wurtzite GaN, Cd–Sn defect pair (CdGa–SnGa), charge state +1, total spin 1/2, point group approx. Cs / DD-PBE0 on HSE06 geometries / N↑ − N↓ summed over all Cd atoms: 0.04 electrons / N↑ − N↓ summed over all Ga atoms: -0.03 electrons / N↑ − N↓ summed over all N atoms: 0.98 electrons / N↑ − N↓ summed over all Sn atoms: 0.00 electrons